DFT results

- tetragonal SnO2(100) with a cubic PbTiO3(110) overlayer: r2SCAN+rVV10 separation work 1.67 J/m2, shortest nearest-neighbor distance across the interface 2.02 Å, interface dipole potential step ΔV -0.953 eV